First-principles data

CsFe(CO₃)₂ (No. 148) by r2SCAN+U => conduction-band effective mass 7.40 m0
C₁₄H₁₃NO₄ (No. 7) by r2SCAN+rVV10 => conduction-band effective mass 10.00 m0
Ba2LaNbO6 (R-3) by r2SCAN => conduction-band effective mass 0.91 m0
GaAsO₃ (No. 8) by r2SCAN => conduction-band effective mass 0.38 m0